When tetragonal calcium bismuth oxide Ca₅Bi₂O₂ [P4/mmm] is calculated with HSE06, the computed energy gap is 1.36 eV. We ran HSE06 on the (112̄0) facet of rhombohedral Ti-Ru-Pt-Al compound Ti₂Ru₄PtAl₃ [R3m] (slab thickness = 4.3 Å) and found that its computed energy gap is 0.00 eV. When the (100) facet of orthorhombic potassium trifluoroargentate(II) [Pnma] (slab thickness = 12.3 Å) is calculated with r²SCAN, the computed energy gap is 0.00 eV. We ran HSE06+D3(BJ) on a sheet of Na2PtI6 [R-3] (2 layers) and found that its computed energy gap is 2.04 eV.